DFT results

Crystal  Space group  Case  Method  Remark  Result
cubic yttrium oxide  No. 206  yttrium–oxygen divacancy (VY–VO)  HSE06  the host may rearrange around v_O–v_Y(+3); the host may rearrange around v_Y(+2); a lower state of v_Y(+2) may be missing  E_bind (positive means attraction) for Fermi level at the host's own trapped hole's level 0.61 eV
2H-WS2  P63/mmc  interstitial H  HSE06  -  (0/+1) defect level above the top of the valence band 1.02 eV; donor ionization energy (0/+1) 0.49 eV; acceptor ionization energy (-1/0) 1.18 eV; (-1/0) defect level below the bottom of the conduction band 0.33 eV